| Compound | Symmetry | Case | Functional | Remark | Result |
|---|---|---|---|---|---|
| homogeneous gas-phase protolytic reaction between TaHF₄ and H₂ producing TaH₂F₃ and HF | - | - | PW6B95-D3(BJ)//ωB97X-D3(BJ) | the same calculation in ωB97M-V missed its lab check on transition metals' reaction enthalpies | enthalpy of reaction at 298 K 175.2 kJ/mol |
| gas-phase oxidative addition CoCp(CO) + HBr → CoHCpBr(CO) | - | - | ωB97X-D3(BJ) | a species has a lower, rearranged form | S(products) − S(reactants) at 298 K and 1 bar -162.1 J/(mol K); reaction zero-point energy change ΔE_ZPE 13.8 kJ/mol |
| amorphous In-Zn oxide (In:Zn = 5:1) | - | In atom (bonded to 6 O; to 5 O without the defect; 3.90 Å from the defect) at an O vacancy holding one H (charge +1; as H on metal; the missing O was bonded to 4 In; nearest metals In at 2.0 Å, In at 2.4 Å, In at 2.4 Å, In at 2.9 Å and In at 3.4 Å) | LAK on r2SCAN geometries | such values missed their lab check, which had only other elements; a learned potential made the glass | C_Q (e²qQ/h) of ¹¹⁵In 298 MHz |
| ZnO | - | As atom occupying an O lattice site (As_O), total spin moment of 1 μB in the +2 charge state and 2 μB in the +1 charge state, with a metastable structure in the +2 charge state | DFT-HSE06 | one charge is never the lowest (negative U); a lower electronic state was found; from an extrapolated curve; such barriers missed their lab check, and real ones can be far lower | classical activation energy for electron capture at charge +2, from the CC diagram 1.24 eV |
| Si dangling bond (backed by three O) with P in place of the Si near the interface of SiO2 on Si0.75Ge0.25(001) strained to Si | - | 3.6 Å into the a-SiO₂ from interface 2 | DFT-HSE06 | one site in one model; shallow levels aren't counted | stable charge state q for E_F anywhere in the Si₀.₇₅Ge₀.₂₅ band gap 0.00 e |
| CH₄ on fluorinated α-Al₂O₃(0001), terminal F density 5.1 nm⁻², bridging F density 5.1 nm⁻² | - | non-dissociative adsorption, θ = 0.73 nm⁻² | rev-vdW-DF2//r2SCAN+rVV10 | not checked against measurements | adsorption energy, negative when adsorption is favourable -0.08 eV |
| the gas-phase dissociation Nb(SiMe3)Cl4⁺ (rearranged) → NbCl4 + SiMe3⁺ | - | - | ωB97M-V//ωB97X-D3(BJ) | not checked against measurements | ΔE_diss(0 K) 1.06 eV |
| gaseous Cr(CO)4(NMe3)⁻ | - | doublet, anion of: tetracarbonyl(trimethylamine)chromium | ωB97X-D3(BJ) | - | widest C–Cr–N angle 172 ° |
| GaSb | - | Bᵢ migration, path: the lowest for long-range travel, charge +1 | DFT-HSE06 | a rival form or path lies close; not checked against measurements | lowest principal value of the migration dipole tensor, P_saddle − ⟨P_ground⟩ with the ground state averaged over its orientations (positive when it dilates the lattice) -1.6 eV; intermediate principal component of the activation elastic dipole, saddle point minus orientation-averaged ground state (positive if it expands the crystal) 3.2 eV; highest principal value of the activation elastic dipole tensor (saddle point minus orientation-averaged ground state, positive for expansion) 10.0 eV |
| adsorbed Al(CH₃) on the Al/Cu-terminated (001) facet of the η2 phase of CuAl (lattice parameters a > c > b) | - | - | rev-vdW-DF2 | - | net charge of the adsorbed species by Bader analysis 0.48 e; Δφ on adsorption at 1.23 nm² per adsorbate 0.25 eV; top harmonic vibrational frequency of the adsorbed species 3021 cm-1 |
| Cl dopant at the O site of amorphous Ga-Zn-O with cation ratio Ga:Zn = 1:1 | - | O site, originally CN = 3 with r(O–Ga) = 1.83, 1.88 Å and r(O–Zn) = 1.99 Å | HSE06 (relaxed in HSE06) | a learned potential made the glass; not checked against measurements; one site in one model; one of its charges may have a lower form; includes a lasting rearrangement of the glass | trap depth E_c − E_t (+/-) -0.10 eV |
| polar orthorhombic (Pca21) Hf0.75Zr0.25O2 with Ga on 6.25% of the cation sites and compensating vacancies on 1.56% of the O sites | - | stress-free, one quasi-random Hf23Zr7Ga2O63 cell, uniform polarization reversal with the polar and spacer layers swapping roles | DFT-r2SCAN | not checked against measurements | energy offset of the reversed-polarization state from the starting state, without dopant migration 19.5 meV per formula unit; spontaneous polarisation along c, taken as half the switched charge 43.5 μC/cm2 |
| tetragonal HfSiO₄ | I4₁/amd | B-H pair (B_Si–Hᵢ), charge +1, spin 1/2, about C1 symmetry, nucleus: Hf with 8 O at 2.05 to 2.33 Å, 2.33 Å from the atom with the most spin | DFT-HSE06 | the isotropic part lacks core polarization | isotropic hyperfine coupling constant of ¹⁷⁷Hf -9.89 MHz; dipolar ¹⁷⁷Hf hyperfine coupling constant T (A∥ = a_iso + 2T) -0.66 MHz |
| amorphous In-Ga-O with In:Ga = 1:2 | - | O atom (bonded to 1 In and 3 Ga; 2.82 Å from the defect) at interstitial H (charge -1; as a hydroxyl; nearest metals In at 2.5 Å, In at 2.5 Å, In at 2.5 Å, Ga at 2.9 Å and Ga at 3.1 Å) | DFT-r2SCAN | such values missed their lab check; a learned potential made the glass; metals trap two of the electrons, and in HSE06 such forms are almost never as stable as charge +1; includes a lasting rearrangement of the glass | C_Q(¹⁷O) -2.64 MHz; EFG asymmetry parameter η 0.56 |
| ionization equilibrium [Fe(C₆H₅O₂)(H₂O)₄]⁺ ⇌ H⁺ + [Fe(C₆H₄O₂)(H₂O)₄] in aqueous media | - | ligand, in any protonation state: catecholate | ωB97M-V/SMD//B3LYP-D4 with 12 explicit outer waters | this method missed its lab check; the method's mean absolute error on like measurements is 1.6 log units | negative base-10 logarithm of the acid dissociation constant at 25 °C 4.6; ΔG°_rxn(25 °C) 26.3 kJ/mol |
| 4H-SiC | P63mc | Al on Si's site next to Si on C's site, in its lowest form at each charge | DFT-r2SCAN | the pair may not be bound; not checked against measurements | lowest of the three principal elastic dipole components, charge -1, Fermi level pinned to the VBM (positive = lattice dilation) 26.5 eV; intermediate principal component of the defect elastic dipole in charge state -1, Fermi energy at the valence-band maximum, positive for a defect that expands the host 26.6 eV; largest principal value of the elastic dipole tensor in charge state -1 with the Fermi level at the VBM (positive for lattice expansion) 26.6 eV |
| aqueous reaction H2O2 + H16GeOSi9 (SMILES [OH][Ge]12[SiH2][SiH]3[SiH2][SiH]([SiH2][SiH]([SiH2]3)[SiH2]1)[SiH2]2) → H2O + H16GeO2Si9 (SMILES [OH][Ge]12[O][SiH2][SiH]3[SiH2][SiH]([SiH2][SiH]([SiH2]3)[SiH2]1)[SiH2]2) | - | un-ionized molecules at 1 M in pure water, without explicit solvation | LC-ωPBE-D3(BJ)/SMD//B3LYP-D4 | checked against only a few measurements | ΔG at 25 °C -414.2 kJ/mol |
| adsorbate-free Pt(111) | - | surface Pt atom (bonded to 9 Pt, and to Al of the adsorbate; level with the adsorbate-free surface's top heavy atom; one of 3 alike) beside reacted AlEt3 (split into C2H5Al (on Pt) and 2 × C2H5 (on Pt)), at a coverage of 0.94/nm² | r2SCAN+rVV10 | other products may be lower | shortest Pt–Pt bond 2.73 Å; largest bond length d(Pt–Pt) 2.88 Å; surface–adsorbate Pt–Al bond length 2.44 Å |
| [Bi(H₃SiO₄)(H₂O)₇]²⁺ = [Bi(H₃SiO₄)(OH)(H₂O)₅]⁺ + H₂O + H⁺ (aqueous) | - | ligand, in any protonation state: silicate | ωB97M-V/SMD//B3LYP-D4 with 12 explicit outer waters | this method missed its lab check; the method's mean absolute error on like measurements is 1.6 log units | negative base-10 logarithm of the acid dissociation constant at 25 °C 0.2; ΔG°_rxn(25 °C) 1.4 kJ/mol |
| GaN | - | interstitial Ta (Taᵢ), net spin moment: 0 μB for charge +3, 1 μB for charge +2 | DFT-r2SCAN | the same atoms are lower as another defect; this method missed its lab check | trap level E_t − E_v (3+/2+) 1.73 eV; trap depth E_c − E_t (3+/2+) 0.64 eV |
| HCHO on Mo(110) at an initial Cp coverage of 2.3 nm⁻² | - | surface cell area 1.75 nm² | rev-vdW-DF2 | this method missed its lab check on clean surfaces | surface binding energy of the adsorbate, E_b (negative if bound) -2.35 eV |
| amorphous In-Ga-O with In:Ga = 2:1 | - | hydroxyl's O at interstitial H (charge +1) | HSE06 on r2SCAN geometries | such values missed their lab check; a learned potential made the glass; some sites include a lasting rearrangement of the glass | absolute value of C_Q(¹⁷O), averaged over 33 sites 5.25 MHz; minimum absolute nuclear quadrupole coupling constant C_Q of oxygen-17 among 33 sites 2.96 MHz; unsigned ¹⁷O QCC (C_Q), max. over 33 sites 8.06 MHz; standard deviation (1σ) of the magnitude of the ¹⁷O quadrupolar coupling constant C_Q over 33 sites 1.30 MHz; mean ¹⁷O abs(C_Q), 7 sites bonded to 2 In 6.57 MHz; unsigned ¹⁷O QCC (C_Q), avg. of the 4 O(2 In, 1 Ga) sites 5.75 MHz |
| amorphous In-Ga-Zn oxide (In:Ga:Zn = 3:2:1) | - | Zn atom (bonded to 5 O at 1.92 to 2.32 Å), defect-free, quenched sample 4 | LAK on r2SCAN geometries | such values missed their lab check; a learned potential made the glass | ⁶⁷Zn quadrupole coupling constant (C_Q) -11.5 MHz |
| wurtzite-phase AlN (0001) layer between two grounded O-terminated RuO₂ (101) contacts | - | 8 cation planes thick, rutile RuO2 strained to fit the film, single domain, polarized from bottom to top, with one N moved from the film's outermost layer into the electrode at the bottom interface, one per 50 Å², neutral cell, planes counted from the interface that the polarization points away from | r2SCAN+rVV10 | not checked against measurements; an electrode reconstructed; the vacancy moved or changed its form; the defect may be spread over several sites | local band energy relative to E_F in cation plane 7, with the defect minus without 0.07 eV; local band energy relative to E_F in cation plane 8, with the defect minus without 0.02 eV |
| amorphous In-Ga oxide (In:Ga = 1:1) | - | O atom (bonded to 1 In and 2 Ga; 2.56 Å from the defect) at interstitial H (charge -1; as H on metal; nearest metals Ga at 1.8 Å, In at 2.1 Å, In at 2.3 Å, In at 3.0 Å and Ga at 3.3 Å) | DFT-r2SCAN | such values missed their lab check; a learned potential made the glass; usually not the lowest form at this charge | C_Q(¹⁷O) 4.12 MHz; EFG asymmetry parameter η 0.41 |
| a single In adatom on Ru(10-10) | - | - | transition-state theory on r2SCAN+rVV10 with PBEsol's prefactor | this method missed its lab check on barriers; the program warned about an electronic state; the slab's magnetism may be an artefact | hopping rate per path in the easiest direction at 25 °C 8.6e+08 s⁻¹; hopping rate per path in the easiest direction at 100 °C 4.2e+09 s⁻¹; hopping rate per path in the easiest direction at 250 °C 2.6e+10 s⁻¹; hopping rate per path in the easiest direction at 400 °C 7.2e+10 s⁻¹ |
| amorphous Ga-Zn-O with Ga:Zn = 2:1 | - | Ga atom (bonded to 4 O; 3.98 Å from the defect) at interstitial H (charge +1; as a hydroxyl; nearest metals Ga at 2.4 Å, Zn at 2.5 Å, Ga at 2.5 Å, Ga at 2.6 Å and Zn at 3.3 Å) | DFT-r2SCAN | not checked against measurements; a learned potential made the glass; without the cell's charged background, about 0.2 eV higher per unit of positive charge; with the core hole its sign may differ | initial-state contribution to the Ga 1s binding energy shift from the average over Ga atoms in the defect-free film 0.09 eV; initial-state gallium 1s core-electron binding energy minus that of the same atom without the defect 0.08 eV |
| pristine (100) face of TiC | - | ordered monolayer of the thiol C10H5F17S (R-SH → RS* + ½ H2, R = 1H,1H,2H,2H-perfluorodecyl) | r2SCAN+rVV10 on rev-vdW-DF2 geometries | this kind of calculation missed its lab check | packing density with the lowest energy per molecule among 2.68, 3.06 and 3.57 2.68 molecules/nm² |
| Al7BN8 | Cm | K on Al's site, an ordered alloy, on the 4b site with 4 N neighbours at a mean 1.90 Å, with the pure elements as reservoirs | r2SCAN with HSE06 band edges | a lower state may be missing; not converged with the cell's size; not checked against measurements | defect formation enthalpy with the Fermi energy at midgap 7.16 eV; most stable charge state with the Fermi level at midgap -2 e |
| zincblende BP | F-43m | interstitial N (Nᵢ), charge state -1 | DFT-PBEsol | from a small supercell, whose images affect the defect strongly; rough, as an atom is too loosely held to be harmonic | on-site force constant of N along the softest direction 1.2 eV/Å²; intermediate principal value of the onsite force-constant tensor Φ_ii of the nitrogen atom 10.6 eV/Å²; on-site force constant of N along the stiffest direction 73.6 eV/Å² |
| amorphous In-Zn oxide (In:Zn = 2:1) | - | O atom (bonded to 3 In and 1 Zn; 3.31 Å from the defect) at an O vacancy with one H 2.5 Å away (charge -1; as H on metal; the missing O was bonded to 4 In; the metals nearest to the vacant site are In at 1.6 Å, In at 1.9 Å, In at 2.4 Å, In at 2.6 Å and Zn at 3.6 Å) | HSE06 on r2SCAN geometries | such values missed their lab check; a learned potential made the glass; it may ionize in a larger cell; metals trap two of the electrons, and in HSE06 such forms are almost never as stable as charge +1 | C_Q(¹⁷O) 1.83 MHz |
| glassy Ga₂O₃ | - | O atom (bonded to 2 Ga; 2.78 Å from the defect) at interstitial H (charge -1; as H on metal; nearest metals Ga at 1.6 Å, Ga at 2.0 Å, Ga at 3.1 Å, Ga at 3.6 Å and Ga at 3.6 Å) | LAK on r2SCAN geometries | such values missed their lab check; a learned potential made the glass; usually not the lowest form at this charge; the sign means little, as η is near 1 | C_Q(¹⁷O) -4.42 MHz |